First-principles data

## monoclinic hafnium(IV) oxide, Ru interstitial (Ru_{i}), spin-polarized, total moment 2 μB at charge state +2 and 1 μB at charge state +1
HISS results
remark: the spin is unsure; such values missed their lab check
lattice relaxation energy in charge state +2, starting from the relaxed structure of charge state +1: 0.94 eV
HR factor, q = +2, starting at the q = +1 geometry: 19
effective vibrational energy ħΩ of the charge +2 state along the +2/+1 configuration coordinate: 42 meV
lattice relaxation energy in charge state +1, starting from the relaxed structure of charge state +2: 0.93 eV
HR factor, q = +1, starting at the q = +2 geometry: 19
effective vibrational energy ħΩ of the charge +1 state along the +2/+1 configuration coordinate: 41 meV